Calculated properties

At the GFN1-xTB (tight binding) level, Ti₃N (R-3c) shows a softest optical mode frequency at q = 0 (negative if unstable) of 160.8 1/cm.